cubic Zn7Rh [#225] by r2SCAN+SOC => density of states within about 0.4 eV of the Fermi level 0.325 states/eV per atom
tetragonal Ti3CrC2N2 [#99], neutral point defect V_Cr, vs. pure elements, 32 atoms/cell by PET-OMat-S (machine-learned potential) => defect formation energy 1.7 eV
trigonal Sn2NbHf6 [#157], neutral point defect Nb_Hf (11-fold site), 27-atom supercell by r2SCAN => density of states within about 0.4 eV of the Fermi level 0.653 states/eV per atom
La2Sc2Ge2N [I4/mmm] by r2SCAN+SOC => density of states within about 0.4 eV of the Fermi level 0.625 states/eV per atom
orthorhombic W3TaS4Se4 [#25], neutral point defect Se_S (next to 1 Ta and 2 W), vs. pure elements, 24 atoms/cell by r2SCAN+D3(BJ) => defect formation energy 0.6 eV
tetragonal PtCo2Fe9 [#123], neutral point defect Pt_Fe (next to 4 Co and 10 Fe), 24-atom supercell by r2SCAN => largest shift of a host atom 0.058 Å
orthorhombic VAg2BaS4 (010) [#23], 7.0 Å thick film by EV93 => ionization energy 4.3 eV
TiCu8 [I4/mmm], (110) surface, 10.9 Å film by PBEsol => surface energy 1.6 J/m2
tetragonal CuTiSb (100) [#139], 11.6 Å thick film by HSE06 => work function 4.4 eV
rhombohedral InBP2 [#160] by r2SCAN => density of states within about 0.4 eV of the Fermi level 0.060 states/eV per atom
orthorhombic ordered Hg0.4Zn0.6Se0.8Te0.2 (010) [#44], 6.3 Å thick film by r2SCAN => surface energy 0.3 J/m2
rock-salt CrN [Fm-3m], Au substituting for Cr, 1 in 16 by LDA (remark: not the ground state; doubtful: it includes the strain energy of another functional's geometry) => substitution energy 6.1 eV
trigonal In3Se2S [#156], neutral point defect V_Se (site 1 of 4), vs. pure elements, 48 atoms/cell by rVV10 => defect formation energy 2.1 eV
RhGaSe3, neutral Se vacancy (next to 1 Ga and 3 Rh) in a sheet, 20-atom cell by HSE06 => theoretical widest gap near the Fermi level 1.197 eV, theoretical gap between filled and empty levels 1.197 eV
tetragonal MnMgSi (100) [#129], 5.7 Å thick film by HSEsol (remark: doubtful: the result may owe much to the strain of another method's geometry) => largest spin moment on one atom 3.691 μB
triclinic Mg8O2AsS5 [#1], close dopant pair by r2SCAN+D3(BJ)-ATM => interaction energy of the pair (negative for attraction) -1.281 eV
tetragonal AlNiPt2Co2 [#99] by PET-OMat-S (machine-learned potential) => elastic constant C44 121.8 GPa, Poisson's ratio (Hill average) 0.292, longitudinal speed of sound in a polycrystal 4.693 km/s, transverse speed of sound in a polycrystal 2.542 km/s, elastic Debye temperature 360.6 K
monoclinic Ba2P7Br [#11], point defect Ge_P (site 5 of 5), substituted fraction x = 1/28 by PBEsol (remark: doubtful) => net spin moment of the cell 0.333 μB, largest spin moment on one atom 0.063 μB
TiTa2Ru5Al2 [P4/mmm] by r2SCAN => density of states within about 0.4 eV of the Fermi level 0.362 states/eV per atom
orthorhombic GaZn2LaGe (010) [#44], 8.6 Å thick film by HSE06 (remark: doubtful: it includes the strain energy of another functional's geometry) => surface energy 0.9 J/m2
hexagonal PdCa2 [#189] by PBEsol => energy of formation -0.5 eV/atom
Au3Cu3Ga [P63/m] by PBEsol => volume 14 Å³/atom
monoclinic SnGe3C [#8] by BLYP (remark: doubtful: it includes the strain energy of another functional's geometry) => energy of formation 0.6 eV/atom
orthorhombic InBaP (100) [#62], 15.2 Å thick film by optB88-vdW (remark: doubtful: it includes the strain energy of another functional's geometry) => surface energy 0.9 J/m2